Within PBEsol, monoclinic SnHgAg₂STe₃ (Cm) is found to have a shortest bond length from S to its first coordination sphere of 2.468 Å and a longest S bond length in the first coordination shell of 2.654 Å.

monoclinic ZrHfS₃Se (Pm) was studied in HSE06+D3, where its shortest bond length from S to its first coordination sphere equals 2.526 Å and its longest S bond length in the first coordination shell equals 2.561 Å.

Within r2SCAN+rVV10, Pb5SnS5Te (P3m1) (-3% biaxial strain in the (11-20) plane) (remark: doubtful: two programs disagree under rVV10) is found to have a shortest bond length from S to its first coordination sphere of 2.842 Å.

Within HSE06, monoclinic Si₂S₃O (C2) is found to have a shortest bond length from S to its first coordination sphere of 2.116 Å and a longest S bond length in the first coordination shell of 2.140 Å.

Within r2SCAN+D3(BJ), monoclinic Ga₂In₂SSe₃ (Pm) is found to have a shortest bond length from S to its first coordination sphere of 2.372 Å and a longest S bond length in the first coordination shell of 2.561 Å.

monoclinic CdMgTeS (Pm) was studied in HSE06, where its shortest bond length from S to its first coordination sphere equals 2.458 Å and its longest S bond length in the first coordination shell equals 2.696 Å.

monoclinic diindium trisulfide (C2/m) was studied in r²SCAN, where its shortest bond length from S to its first coordination sphere equals 2.568 Å and its longest S bond length in the first coordination shell equals 2.788 Å.

LiGaSeS (I212121) (-1.5% biaxial strain in the (001) plane) was studied in r²SCAN (remark: doubtful: two programs disagree under PBEsol), where its shortest bond length from S to its first coordination sphere equals 2.294 Å.